First-principles data

- PbAt₂ (space group R-3m), 2D form, 1L: HSE06 theoretical VBM–CBM gap 2.69 eV
- CaGeO3 wollastonite (space group P-1), Si substituting for Ge (site 2 of 3), 1 in 6: PBEsol substitution energy -3.56 eV
- As₂O₃, neutral oxygen vacancy (site 1 of 3) in a sheet, 20 atoms/cell: LDA electron affinity 2.72 eV
- Ta2Ru (space group Fmmm): r2SCAN bulk modulus K 251 GPa